Within r²SCAN, MgH₂(0001) (P3̄m1) is found to have an ionization energy of 7.0 eV.
Within r2SCAN+rVV10, the (11-20) surface of Pb3Ir2S3 (R-3) is found to have an ionization energy of 4.2 eV.
Within GGA-PBEsol, the (031) surface of PaVO5 (Pbcm) is found to have an ionization energy of 6.8 eV.
monoclinic Ga₂S₃(010) was studied in r²SCAN, where its ionization energy equals 6.2 eV.
The (0001) surface of NaNb3Mo2O14 (R32) was studied in r²SCAN, where its ionization energy equals 8.3 eV.
HfMgSr₂O₅(100) (Ima2) was studied in r²SCAN, where its ionization energy equals 5.3 eV.
Within r²SCAN, Mg₄Sr₃ON₄(103̄) (P2/m) is found to have an ionization energy of 3.0 eV.
Within r2SCAN+rVV10, the (100) surface of Sb2TeSe2 (Pnma) is found to have an ionization energy of 5.2 eV.
Within r²SCAN, the (001) surface of BaGe2O5 (Cmce) is found to have an ionization energy of 5.0 eV.
Within r²SCAN, CdHgO₂(011̄2) (R3̄m) is found to have an ionization energy of 5.3 eV.
Within r2SCAN+rVV10, Sb₄TeSe₅(010) (Pmn2₁) is found to have an ionization energy of 5.3 eV.
Within r²SCAN, alpha-Ga₄GeO₈(201̄) is found to have an ionization energy of 8.2 eV.